Calculated properties

- Ba2NCl (space group R-3m), holes: r²SCAN+SOC (remark: The undoped crystal's own electrons and holes change the coefficient by 10 μV/K or more up to 10¹⁸ per cm³ at 900 K, and the second set's often at heavier doping and lower temperature too. Those values hang on the gap, and on giving electrons and holes the same relaxation time. r2SCAN usually makes a gap too narrow. HSE06 gives these bands a gap of 1.88 eV) thermopower at 900 K for a doping level of 1e+18 cm⁻³ 267 uV/K, thermopower at 900 K for a doping level of 1e+19 cm⁻³ 616 uV/K, thermopower at 900 K for a doping level of 1e+20 cm⁻³ 428 uV/K, thermopower at 900 K for a doping level of 1e+21 cm⁻³ 232 uV/K